Cr$_4$SbSe$_8$ [R$\bar{3}$m], sulfur replacing selenium (3-fold site), 1 in 16 by PBEsol → lattice constant a 7.124 Å, lattice constant c 19.85 Å, mean distance from the doped site to its 3 nearest neighbours 2.352 Å, change in volume per atom -0.275 %
Ta$_2$Nb$_2$V$_3$C$_7$ [R$\bar{3}$m] by r²SCAN → lattice constant a 3.083 Å, lattice constant c 52.30 Å
SrClBr [P4/nmm] by r²SCAN → lattice constant a 5.098 Å, lattice constant c 7.192 Å
SrY2Ag2Al7 [R-3m], Cd substituting for Al (7-fold site), 1 in 28 by r²SCAN → lattice constant a 5.629 Å, lattice constant c 26.56 Å, mean distance from the doped site to its 7 nearest neighbours 2.837 Å, change in volume per atom 0.610 %
wurtzite InAs [P6$_3$mc], ruthenium replacing indium, 25% Ru by r²SCAN → lattice constant a 4.186 Å, lattice constant c 6.867 Å, mean distance from the doped site to its 4 nearest neighbours 2.434 Å, change in volume per atom -8.550 %
Y2Hf3Zn2 [R3m], In substituting for Zn (next to 4 Hf, 4 Y and 3 Zn), 1 in 8 by r²SCAN → lattice constant a 4.987 Å, lattice constant c 22.11 Å, mean distance from the doped site to its 11 nearest neighbours 3.170 Å, change in volume per atom 1.391 %
SnSi2Ge3 [P63mc] by r²SCAN → lattice constant a 4.039 Å, lattice constant c 20.06 Å
Ti5Ge3 [P63/mcm], Cu substituting for Ti (15-fold site), 1 in 20 by r²SCAN → lattice constant a 7.529 Å, lattice constant c 5.216 Å, mean distance from the doped site to its 15 nearest neighbours 3.037 Å, change in volume per atom -0.445 %
Li$_2$ZnSi [F$\bar{4}$3m], sodium replacing lithium (next to 4 Li and 4 Si), 1 in 16 by r²SCAN → lattice constant a 6.051 Å, mean distance from the doped site to its 8 nearest neighbours 2.681 Å, change in volume per atom 2.587 %
KNi2Sb2P2 [Immm] by r²SCAN → lattice constant a 6.297 Å, lattice constant b 6.876 Å, lattice constant c 7.218 Å
Hf$_3$Zr$_4$TaN$_8$ [P3m1], oxygen replacing nitrogen (site 3 of 8), 4.17% O by r²SCAN → lattice constant a 3.133 Å, lattice constant c 21.94 Å, mean distance from the doped site to its 6 nearest neighbours 2.300 Å, change in volume per atom 0.044 %
TaNb2MoCo12 [I4mm] by r²SCAN → lattice constant a 5.074 Å, lattice constant c 14.36 Å
Ba2CN2BrI [Cm], S substituting for N (site 1 of 2), 1 in 8 by PBEsol → lattice constant a 10.71 Å, lattice constant b 4.839 Å, lattice constant c 7.589 Å, mean distance from the doped site to its nearest neighbour 1.634 Å, change in volume per atom 0.965 %
Y4AlS3 [Cmmm], In substituting for Al, 1 in 4 by r²SCAN → lattice constant a 8.185 Å, lattice constant b 11.43 Å, lattice constant c 3.912 Å, mean distance from the doped site to its 6 nearest neighbours 2.928 Å, change in volume per atom 0.719 %
1T-TiSe$_2$, lutetium replacing titanium, 11.1% Lu by r2SCAN+D3(BJ) → lattice constant a 3.590 Å, lattice constant c 5.973 Å, mean distance from the doped site to its 6 nearest neighbours 2.711 Å, change in volume per atom 2.001 %
ZrTa$_2$ [Fd$\bar{3}$m] by r²SCAN → lattice constant a 7.851 Å